Calculated properties

OFR2 gives ZrNiAl-type ScRuSi a DOS near E_F (about ±0.4 eV) of 0.288 states/eV per atom.